Calculated properties

Cr<sub>2</sub>P<sub>2</sub>O<sub>7</sub> in P2<sub>1</sub>/c, monoclinic
functional: r²SCAN
mean distance from the Cr site to its 6 nearest neighbours: 2.222 Å

CrV2S6 in C2/m
functional: r2SCAN+D3(BJ)
mean distance from the Cr site to its 6 nearest neighbours: 2.318 Å